Zr₃Pd₁₂Al [P4/mmm, no. 123] was studied in DFT-r2SCAN, where its plasma energy equals 2.51 eV, its root-mean-square Fermi velocity equals 5.57 ×10⁵ m/s, its λ × ρ0 equals 46.2 ×10⁻¹⁶ Ω m², its smallest principal plasma frequency equals 1.68 eV, its plasma frequency along the direction where it is highest equals 2.84 eV and its ρλ product along the best axis equals 36.2 ×10⁻¹⁶ Ω m².
TiNiSi-type MnNiGe was studied in DFT-r2SCAN, where its plasma energy equals 3.24 eV, its root-mean-square Fermi velocity equals 3.40 ×10⁵ m/s, its λ × ρ0 equals 19.4 ×10⁻¹⁶ Ω m², its smallest principal plasma frequency equals 3.17 eV, its plasma frequency along the direction where it is highest equals 3.33 eV and its ρλ product along the best axis equals 17.2 ×10⁻¹⁶ Ω m².
ScAuGe [Pnma, no. 62] was studied in DFT-r2SCAN, where its plasma energy equals 1.05 eV, its root-mean-square Fermi velocity equals 2.38 ×10⁵ m/s, its λ × ρ0 equals 122 ×10⁻¹⁶ Ω m², its smallest principal plasma frequency equals 0.62 eV, its plasma frequency along the direction where it is highest equals 1.38 eV and its ρλ product along the best axis equals 73.0 ×10⁻¹⁶ Ω m².
SrPdAg₂In [Imm2, no. 44] was studied in DFT-r2SCAN, where its plasma energy equals 5.41 eV, its root-mean-square Fermi velocity equals 7.73 ×10⁵ m/s, its λ × ρ0 equals 14.1 ×10⁻¹⁶ Ω m², its smallest principal plasma frequency equals 4.87 eV, its plasma frequency along the direction where it is highest equals 5.88 eV and its ρλ product along the best axis equals 12.0 ×10⁻¹⁶ Ω m².